First-principles data

| crystal | space group | case | method | remark | isotropic component of the ⁹¹Zr hyperfine tensor [MHz] |
|---|---|---|---|---|---|
| monoclinic ZrO2 | P21/c | Tc on Zr's site, charge 0, spin 3/2, about C1 symmetry, nucleus: Zr with 7 O at 2.06 to 2.29 Å, 3.36 Å from the atom with the most spin | HSE06 | hardly checked against measurements for such a metal; the isotropic part is numerically unsure by about 3 MHz; the isotropic part lacks core polarization | -4.49 |